Computed values

ThOs4As12 [Im-3] by DFT-r2SCAN => electrons per atom (filled shells, Th 6d) 2.5, electrons per atom (filled shells, Th 5f) 0.7, band centre from the valence band top (filled shells, Th 5f) -1.92 eV, electrons per atom (filled shells, Os 5d) 7.1, band centre from the valence band top (filled shells, Os 5d) -2.77 eV, electrons per atom (filled shells, As 4s) 1.6
CoMn2O9Sr4 [P1] by r²SCAN+U => electrons per atom (filled shells, Co 3d) 7.2, band centre from the valence band top (filled shells, Co 3d) -2.76 eV, electrons per atom (filled shells, Mn 3d) 4.8, band centre from the valence band top (filled shells, Mn 3d) -3.95 eV, electrons per atom (filled shells, O 2p) 5.2, band centre from the valence band top (filled shells, O 2p) -2.45 eV
Ba2PtAuAs2 [P-6m2] by r²SCAN+rVV10 => electrons per atom (filled shells, Ba 5p) 6.0, band centre from the Fermi level (filled shells, Ba 5p) -13.23 eV, electrons per atom (filled shells, Pt 5d) 9.2, band centre from the Fermi level (filled shells, Pt 5d) -2.70 eV, electrons per atom (filled shells, Au 5d) 9.7, band centre from the Fermi level (filled shells, Au 5d) -4.68 eV
C14H9NOS [P2_1] by r²SCAN+rVV10 => electrons per atom (filled shells, N 2p) 3.5, band centre from the valence band top (filled shells, N 2p) -3.22 eV, electrons per atom (filled shells, S 3p) 3.9, band centre from the valence band top (filled shells, S 3p) -2.38 eV